Computed values

r²SCAN predicts that Ca2MgAl (Fm-3m, No. 225) has a calcium 3d density of states at the Fermi energy per eV per calcium atom of 0.45 and an aluminum 3p density of states at the Fermi energy per eV per aluminum atom of 0.58.
r²SCAN gives Sc3ZrIr (C2/m, No. 12) a scandium 3d density of states at the Fermi energy per eV per scandium atom of 0.72, a zirconium 4d density of states at the Fermi energy per eV per zirconium atom of 1.35 and an iridium 5d density of states at the Fermi energy per eV per iridium atom of 0.31.
r²SCAN predicts that MnNi4Al (C2/m, No. 12) has a manganese 3d density of states at the Fermi energy per eV per manganese atom of 0.29, a nickel 3d density of states at the Fermi energy per eV per nickel atom of 0.63 and an aluminum 3p density of states at the Fermi energy per eV per aluminum atom of 0.17.
r²SCAN gives BaRhO3 (R-3m) a barium 5d density of states at the Fermi energy per eV per barium atom of 0.050, a rhodium 4d density of states at the Fermi energy per eV per rhodium atom of 0.69 and an oxygen 2p density of states at the Fermi energy per eV per oxygen atom of 0.17.
r²SCAN predicts that Ac2Mg6Si3 (P-62m) has an actinium 6d density of states at the Fermi energy per eV per actinium atom of 0.22, an actinium 5f density of states at the Fermi energy per eV per actinium atom of 0.026 and a silicon 3p density of states at the Fermi energy per eV per silicon atom of 0.060.
r²SCAN gives SrSc4O6 (Cmcm) a strontium 4d density of states at the Fermi energy per eV per strontium atom of 0.085, a scandium 3d density of states at the Fermi energy per eV per scandium atom of 0.77 and an oxygen 2p density of states at the Fermi energy per eV per oxygen atom of 0.057.
r²SCAN gives Y2Fe2Ir3B4 (Fmmm) an yttrium 4d density of states at the Fermi energy per eV per yttrium atom of 0.56, an iron 3d density of states at the Fermi energy per eV per iron atom of 0.42, an iridium 5d density of states at the Fermi energy per eV per iridium atom of 0.28 and a boron 2p density of states at the Fermi energy per eV per boron atom of 0.16.
r²SCAN gives LiMgPdSn (F-43m) a palladium 4d density of states at the Fermi energy per eV per palladium atom of 0.18, a tin 5s density of states at the Fermi energy per eV per tin atom of 0.038 and a tin 5p density of states at the Fermi energy per eV per tin atom of 0.61.
r²SCAN+rVV10 gives La5Se5S (C2/m, No. 12) a lanthanum 5d density of states at the Fermi energy per eV per lanthanum atom of 0.62, a lanthanum 4f density of states at the Fermi energy per eV per lanthanum atom of 0.11, a selenium 4p density of states at the Fermi energy per eV per selenium atom of 0.047 and a sulfur 3p density of states at the Fermi energy per eV per sulfur atom of 0.034.
r²SCAN predicts that Ag2In (Cmcm) has a silver 4d density of states at the Fermi energy per eV per silver atom of 0.047, an indium 5s density of states at the Fermi energy per eV per indium atom of 0.11 and an indium 5p density of states at the Fermi energy per eV per indium atom of 0.40.
r²SCAN gives LaAgZn (Pnma, No. 62) a lanthanum 5d density of states at the Fermi energy per eV per lanthanum atom of 1.02, a lanthanum 4f density of states at the Fermi energy per eV per lanthanum atom of 0.12, a silver 4d density of states at the Fermi energy per eV per silver atom of 0.045 and a zinc 3d density of states at the Fermi energy per eV per zinc atom of 0.006.
r²SCAN predicts that Zr2GaBi3 (P-4m2, No. 115) has a zirconium 4d density of states at the Fermi energy per eV per zirconium atom of 0.61, a gallium 4s density of states at the Fermi energy per eV per gallium atom of 0.060, a gallium 4p density of states at the Fermi energy per eV per gallium atom of 0.27, a bismuth 6s density of states at the Fermi energy per eV per bismuth atom of 0.018 and a bismuth 6p density of states at the Fermi energy per eV per bismuth atom of 0.23.
r²SCAN gives CaCoAgP (P4/nmm, No. 129) a calcium 3d density of states at the Fermi energy per eV per calcium atom of 0.37, a cobalt 3d density of states at the Fermi energy per eV per cobalt atom of 0.78, a silver 4d density of states at the Fermi energy per eV per silver atom of 0.029 and a phosphorus 3p density of states at the Fermi energy per eV per phosphorus atom of 0.34.
r²SCAN gives Pt2Ag5Au5 (C2/m, No. 12) a platinum 5d density of states at the Fermi energy per eV per platinum atom of 0.28, a silver 4d density of states at the Fermi energy per eV per silver atom of 0.048 and a gold 5d density of states at the Fermi energy per eV per gold atom of 0.070.
r²SCAN gives Sc2NbC2 (R-3m) a scandium 3d density of states at the Fermi energy per eV per scandium atom of 0.53, a niobium 4d density of states at the Fermi energy per eV per niobium atom of 0.45 and a carbon 2p density of states at the Fermi energy per eV per carbon atom of 0.12.
r²SCAN gives YRh6Si4 (P-6m2, No. 187) an yttrium 4d density of states at the Fermi energy per eV per yttrium atom of 0.35, a rhodium 4d density of states at the Fermi energy per eV per rhodium atom of 0.37 and a silicon 3p density of states at the Fermi energy per eV per silicon atom of 0.15.